r²SCAN run on ScAl2Ge2 (P-3m1), (01-11) surface finished: WF = 3.62 eV
r²SCAN run on CoAl₃ (No. 12), (1 1 0) surface, ISPIN = 1 finished: WF = 4.40 eV
r²SCAN run on HfAu₉ (No. 12), (3 1 1̄) surface finished: WF = 4.99 eV
PBEsol run on RuSiAsP (No. 62), (0 1 1) surface finished: WF = 4.87 eV